Calculated properties

ZrAuInSn [Pmmm] was studied in OFR2, where its mean density of states in a window of roughly ±0.4 eV centred on EF equals 0.423 states/eV per atom.

Within MS1, ZrS(100) surface [P4/nmm] (d_slab = 5.4 Å) (remark: doubtful: the cell's symmetry or starting geometry may have kept it from a lower structure) is found to have a mean density of states in a window of roughly ±0.2 eV centred on EF of 0.940 states/eV per atom.

SrZrO₃ [Pnma] was studied in PBEsol, where its me* equals 0.68 mₑ.

LuIrSn [P6̄2m] was studied in r2SCAN+SOC (remark: doubtful: it includes the strain energy of another functional's geometry), where its formation energy from the elements equals -0.89 eV per atom.

Zr₄InSiC₂(112̄0) surface [P6̄m2] (d_slab = 8.3 Å) was studied in r2SCAN+D3(BJ), where its surface energy per unit area equals 2.26 J/m2.

Within r2SCAN, TaW(311) surface [Fd3̄m] (d_slab = 3.9 Å) is found to have a mean nearest-neighbour distance of 2.483 Å, a slab thickness between the outermost nuclei of 3.188 Å and a minimum interatomic distance of 2.356 Å.

ZrFeSb [P6₃mc] was studied in PBEsol, where its net magnetization equals 0.31 μ_B/atom.

The neutral Ga vacancy (next to 5 Ga, 2 La and 5 Zn) in LaZn₅Ga₇ [C2] (26-atom supercell, referenced to the pure elements) was studied in PBEsol (remark: doubtful), where its energy of formation equals 0.07 eV.

Within SOGGA, the (100) surface of NpAsS [P4/nmm] (3.8 Å film) (remark: doubtful: it includes the strain energy of another functional's geometry) is found to have a surface energy per unit area of 1.19 J/m2.

A Pb-for-In substitution in MgIn₂Ga₉ [P4/mmm] (substituted fraction x = 1/8) was studied in LDA (remark: doubtful: it includes the strain energy of another functional's geometry), where its substitution energy E_sub equals 0.07 eV.

Within PBEsol, Rh₃Ni(111) surface [Pm3̄m] (d_slab = 10.7 Å) is found to have a vacuum work function of 5.24 eV.

Within PBEsol, BaRh₂Ge₂ [I4/mmm] is found to have an average volume per atom of 20.4 Å³/atom.